DFT results

PET-MAD-S 1.6 (machine-learned potential) predicts that rutile TiO2 (No. 136) (+3% biaxial strain in the (110) plane) has an energy relative to the unstrained cell of 31.68 meV/atom and a mean in-plane stress, positive in tension of 15.50 GPa.

r²SCAN+D3(BJ) predicts that SnSSe (No. 156) (+1.2% biaxial strain in the (0001) plane) has an energy relative to the unstrained cell of 3.050 meV/atom and a mean in-plane stress, positive in tension of 1.667 GPa.

PET-OMat-S (machine-learned potential) gives Ta3NbC4 (No. 12) (+0.8% uniaxial strain along [010]) an energy relative to the unstrained cell of 0.970 meV/atom and a uniaxial stress, positive in tension of 3.280 GPa.

MACE-MPA-0+D3(BJ) (machine-learned potential) predicts that rutile SnO2 (No. 136) (+2% biaxial strain in the (001) plane, other dimensions held) has an energy relative to the unstrained cell of 10.95 meV/atom and a mean in-plane stress, positive in tension of 6.744 GPa.

r²SCAN+rVV10 gives ε-FeSi (-1% biaxial strain in the (111) plane) an energy relative to the unstrained cell of 3.849 meV/atom and a mean in-plane stress, positive in tension of -5.769 GPa.

DFT (PBEsol) gives pyrite-type CdS2 (Pa-3) (+2% uniaxial strain along [111]) an energy relative to the unstrained cell of 1.681 meV/atom and a uniaxial stress, positive in tension of 1.403 GPa.

DFT (PBEsol) gives La2ReO5 (No. 87) (-1% uniaxial strain along [110]) an energy relative to the unstrained cell of 0.758 meV/atom and a uniaxial stress, positive in tension of -1.474 GPa.

PET-OMAD-S (machine-learned potential) predicts that CsSnBrI2 perovskite (P4/mmm) (-0.75% biaxial strain in the (001) plane) has an energy relative to the unstrained cell of 0.724 meV/atom and a mean in-plane stress, positive in tension of -0.365 GPa.

PET-OMAD-S (machine-learned potential) gives CaHfO2F2 (No. 160) (-2.4% uniaxial strain along [11-20]) an energy relative to the unstrained cell of 3.370 meV/atom and a uniaxial stress, positive in tension of -3.750 GPa.

DFT (PBE) predicts that SrMgF4 (No. 36) (-1% biaxial strain in the (001) plane) has an energy relative to the unstrained cell of 1.139 meV/atom and a mean in-plane stress, positive in tension of -1.101 GPa.

PET-OMAD-S (machine-learned potential) predicts that MgGaAlO4 (No. 74) (-1.6% uniaxial strain along [100]) has an energy relative to the unstrained cell of 1.919 meV/atom and a uniaxial stress, positive in tension of -3.907 GPa.

MACE-MPA-0 (machine-learned potential) gives YNi5 (P6/mmm) (+3% biaxial strain in the (0001) plane, other dimensions held) an energy relative to the unstrained cell of 24.11 meV/atom and a mean in-plane stress, positive in tension of 8.647 GPa.